Computed values

gas-phase ligand exchange between ZrHCl$_{3}$ and SiH$_{4}$ to form ZrH$_{2}$Cl$_{2}$ and SiH$_{3}$Cl by transition-state theory with Eckart tunneling on ωB97M-V//ωB97X-D3(BJ) (remark: not checked against measurements) → log10 of the reaction probability per collision (100 °C, high-pressure limit) -18.5, log10 of the reaction probability per collision (200 °C, high-pressure limit) -15.6, log10 of the reaction probability per collision (300 °C, high-pressure limit) -13.6, log10 of the reaction probability per collision (400 °C, high-pressure limit) -12.2